## RbNiBr3 (rubidium nickel tribromide) (P6_3/mmc), (11-20) facet, 14.5 Å thick film
r2SCAN results
remark: not the ground state
highest spin magnetic moment among all atomic sites: 1.549 Bohr magnetons

## TiMnPtAl intermetallic (F-43m), (110) facet, 8.5 Å thick film
r2SCAN results
highest spin magnetic moment among all atomic sites: 4.222 Bohr magnetons

## manganese palladium nitride (Mn2PdN) (C2/m)
HSE12s results
highest spin magnetic moment among all atomic sites: 3.829 Bohr magnetons

## LaMnSbO6 (P312), (11-20) facet, 10.2 Å thick film
PBEsol results
highest spin magnetic moment among all atomic sites: 2.497 Bohr magnetons

## FeNb2O6 (iron(II) niobate) (C2/m)
LDA+U results
highest spin magnetic moment among all atomic sites: 3.692 Bohr magnetons
lab value: FeNb2O6 (Pbcn): ordered moment 3.87 μB (for Fe, 4.2 K)

## Cs2PbCl2At2 (I4/mmm), neutral H interstitial (H_{i}), 35-atom simulation cell
HSE06+SOC results
remark: doubtful: differences from other cells or methods may come from unequal k-meshes, smearings or other settings
highest spin magnetic moment among all atomic sites: 0.337 Bohr magnetons

## vanadium tin oxide (V2SnO6) (P-31m), (11-20) facet, 7.3 Å thick film
PBEsol results
highest spin magnetic moment among all atomic sites: 0.000 Bohr magnetons

## 2H-tungsten ditelluride, Zn substitutional on W (Zn_{W}), on 1 of 8 sublattice sites
r2SCAN+rVV10 results
highest spin magnetic moment among all atomic sites: 0.518 Bohr magnetons

## magnesium nickel oxide (Mg4NiO5) (C2/m)
HSE06 results
highest spin magnetic moment among all atomic sites: 1.729 Bohr magnetons

## CuMnTe2 (P-4m2)
HSE06 results
highest spin magnetic moment among all atomic sites: 4.467 Bohr magnetons

## barium gadolinium oxide (BaGdO3) (R-3c), (10-10) facet, 7.1 Å thick film
HSE12s results
highest spin magnetic moment among all atomic sites: 6.921 Bohr magnetons

## copper cobalt bromide (Cu2CoBr4) (I-42m), (101) facet, 14.8 Å thick film
r2SCAN results
highest spin magnetic moment among all atomic sites: 2.474 Bohr magnetons

## Ta2O5 (tantala) (Cmmm), Ir substitutional on Ta (Ir_{Ta}), on 1 of 8 sublattice sites
r2SCAN+D3(BJ) results
remark: doubtful: differences from other cells or methods may come from unequal k-meshes, smearings or other settings
highest spin magnetic moment among all atomic sites: 0.823 Bohr magnetons

## rubidium gadolinium telluride (RbGdTe4) (P4/nbm), (100) facet, 10.1 Å thick film
HSEsol results
highest spin magnetic moment among all atomic sites: 7.105 Bohr magnetons

## CuZrF6 (copper(II) hexafluorozirconate) (C2/m)
r2SCAN+rVV10 results
highest spin magnetic moment among all atomic sites: 0.830 Bohr magnetons

## Hf2Ti2VSe10 (C2/m)
HSE06+D3(BJ) results
highest spin magnetic moment among all atomic sites: 1.737 Bohr magnetons

## yttrium chromium manganese oxide (Y2CrMnO6) (P2_1/c)
vdW-DF2 results
remark: not the ground state
highest spin magnetic moment among all atomic sites: 3.538 Bohr magnetons

## Sr4HgSn2 intermetallic (R-3m), Bi substitutional on Sn (Bi_{Sn}), on 1 of 8 sublattice sites
PBEsol results
highest spin magnetic moment among all atomic sites: 0.032 Bohr magnetons

## silver cobalt fluoride (AgCoF4) (Cmmm), (010) facet, 14.5 Å thick film
r2SCAN results
remark: not the ground state
highest spin magnetic moment among all atomic sites: 3.124 Bohr magnetons

## KIrF6 (potassium hexafluoroiridate(V)) (R-3m)
HISS results
highest spin magnetic moment among all atomic sites: 1.191 Bohr magnetons

## cobalt hafnium fluoride (CoHfF6) (R-3)
PBEsol results
highest spin magnetic moment among all atomic sites: 2.652 Bohr magnetons

## sodium vanadium fluoride (NaVF4) (P2_1/c), (001) facet, 7.3 Å thick film
r2SCAN results
highest spin magnetic moment among all atomic sites: 1.605 Bohr magnetons

## vanadium platinum selenide (VPtSe4), sheet
PBEsol+SOC results
highest spin magnetic moment among all atomic sites: 1.144 Bohr magnetons
maximum absolute local orbital moment: 0.018 Bohr magnetons

## K2PuCl6 (C2/m), (110) surface, 11.7 Å film
HSE06 results
highest spin magnetic moment among all atomic sites: 3.915 Bohr magnetons